Computed values

crystal & space group & case & theory & magnetic moment of Si [μB] & relaxation volume [Å³] & shortest Si-B distance [Å] \\
\hline
HfB$_{2}$ & No. 191 & single additional Si atom, on a B site, having kicked out the B atom & r2SCAN meta-GGA & 0 & 21.7 & 1.98 \\